r2SCAN with spin-orbit coupling run on BeSnSb2 (I-42d) finished: E_inv (r2SCAN, negative for inverted bands) = 0.33 eV
r2SCAN with spin-orbit coupling run on PtAs (P-3m1, no. 164) finished: E_inv (r2SCAN, negative for inverted bands) = -3.46 eV
r2SCAN with spin-orbit coupling run on La₂Ni₂Cd₃ (Cmmm, no. 65) finished: E_inv (r2SCAN, negative for inverted bands) = -0.54 eV